First-principles data

| Formula | Symmetry | System | Functional | Remark | Net moment [μB per atom] |
|---|---|---|---|---|---|
| CsTiS2 | R3m | - | rVV10 | - | 0.24 |
| VSe | P63/mmc | +1% biaxial strain in the (0001) plane | r2SCAN | not the ground state | 1.49 |